Computed values

At the HSE level, a neutral chlorine vacancy (V(Cl)) in InCaClBr2 in Cmcm, #63 (30 atoms/cell) shows a calculated maximum gap around the Fermi energy of 2.128 eV, a calculated gap between the highest occupied and lowest unoccupied levels of 1.029 eV, a M_tot per cell of 1 μ_B and a maximum local spin moment of 0.150 μ_B.
At the LDA level, a neutral C interstitial in Mg6GaSn in P4/mmm (32-atom cell) shows a mean density of states in a window of roughly ±0.4 eV centred on EF of 0.367 states/eV per atom.
At the GGA-PBEsol level, CrAg2O2 in P-3m1, #164 shows a calculated energy band gap of 0.00 eV.
At the r²SCAN level, Ga2Rh3V in P4/mmm, #123 shows a ΔEf of -0.62 eV/atom.